DFT results

When Zn on In's site near the interface of amorphous HfO2 on amorphous In2O3 (3.1 Å into the amorphous In2O3 from interface 1) is calculated with DFT-HSE06 (remark: one site in one model; a metastable level; the glass itself may hold the carrier; includes a wider rearrangement of the stack; involves a charge at which the stack's own anions bond to each other; this method missed its lab check), the thermodynamic transition level ε(+1/0) relative to the valence band maximum of amorphous In2O3 is 2.00 eV.